N_O point defect close to the interface of amorphous Al<sub>2</sub>O<sub>3</sub> on amorphous InGa<sub>3</sub>Zn<sub>2</sub>O<sub>8</sub>, d = 2.5 Å from interface 1 into a-InGa<sub>3</sub>Zn<sub>2</sub>O<sub>8</sub>, first shell 2 Ga / 2 Zn | TASK (remark: one site in one model; a metastable level in HSE06; the glass itself may hold the carrier; the same calculation in HSE06 missed its lab check) | thermodynamic transition level ε(0/-1) relative to the valence band maximum of amorphous InGa<sub>3</sub>Zn<sub>2</sub>O<sub>8</sub> 0.82 eV